{"formula": "Ca10V3O12(PO4)3F2(0001) surface", "sg": "P-6, hexagonal", "case": "outermost layer half a layer of Ca, subsurface 3 O, from the bulk band edges", "xc": "r2SCAN meta-GGA", "conduction band minimum below the vacuum level [eV]": 2.1}